Formula	Case	Theory	Remark	Result
alpha-quartz silica	magnesium incorporated on the silicon sublattice (Mg_Si), charge -1, spin 1/2, about C1 symmetry, nucleus: Si with 4 O at 1.60 to 1.65 Å, 1.65 Å from the atom with the most spin	PBEsol on HSE06 geometries	HSE06, which gave the structure, may spread the hole too far	N↑ − N↓ in the atom's Voronoi cell -0.001 electrons
silicon-I	cobalt substitutional (Co_Si), charge -1, spin 1, about Cs symmetry, nucleus: Si with 1 Co at 2.33 Å and 3 Si at 2.34 to 2.37 Å, 2.33 Å from the atom with the most spin	HSE06 hybrid DFT	-	N↑ − N↓ in the atom's Voronoi cell -0.144 electrons; site-projected net spin of s character (PAW sphere) -0.015 electrons; l = 1 component of the spin population in the atom's PAW sphere -0.076 electrons; integrated d spin density inside the atomic PAW sphere 0.004 electrons